Computed values

[r2SCAN] rhombohedral La2NiSi (lanthanum nickel silicide) (space group R3m): site-projected magnetic moment of Ni = -0.04 μB
[r2SCAN] rhombohedral intermetallic Sc2FeCo3 (space group R-3m): site-projected magnetic moment of Sc = -0.48 μB, site-projected magnetic moment of Fe = 2.60 μB, site-projected magnetic moment of Co = 1.53 μB
[r2SCAN] orthorhombic intermetallic URe2 (space group Cmcm): site-projected magnetic moment of U = 1.63 μB
[r²SCAN+U] orthorhombic LaMn2AmO6 (lanthanum manganese americium oxide) (space group Pmc2_1): site-projected magnetic moment of Mn = 3.35 μB, site-projected magnetic moment of Am = -5.42 μB
[r²SCAN+U+rVV10] monoclinic AgMnBr4 (silver manganese bromide) (space group C2/m): site-projected magnetic moment of Ag = -0.25 μB, site-projected magnetic moment of Mn = 4.46 μB
[r²SCAN+U] cubic PbCrO3 (lead chromium oxide) (space group Pm-3m): site-projected magnetic moment of Pb = -0.04 μB, site-projected magnetic moment of Cr = 1.96 μB, site-projected magnetic moment of O = -0.10 μB [measured: ordered moment 2.1 μB (cubic perovskite, for Cr)]
[r²SCAN+U] tetragonal Na2WF6 (sodium tungsten fluoride) (space group P4_2/mnm): site-projected magnetic moment of W = 0.93 μB
[r²SCAN+rVV10] triclinic C7H7CeN2O8 (space group P-1): site-projected magnetic moment of Ce = 0.89 μB
[r2SCAN] Fe2Co2Ni (space group I4/mmm): site-projected magnetic moment of Fe = 3.07 μB, site-projected magnetic moment of Co = 1.98 μB, site-projected magnetic moment of Ni = 0.89 μB
[r2SCAN] rhombohedral intermetallic Ta2CrMn3 (space group R-3m): site-projected magnetic moment of Ta = -0.24 μB, site-projected magnetic moment of Cr = -1.53 μB, site-projected magnetic moment of Mn = 2.28 μB
[r²SCAN+rVV10] rhombohedral Mn2AsTe2 (space group R-3m): site-projected magnetic moment of Mn = 3.84 μB, site-projected magnetic moment of As = -0.19 μB, site-projected magnetic moment of Te = -0.19 μB
[r2SCAN] monoclinic Sr2CePaN4 (strontium cerium protactinium nitride) (space group P2/m): site-projected magnetic moment of Ce = 0.65 μB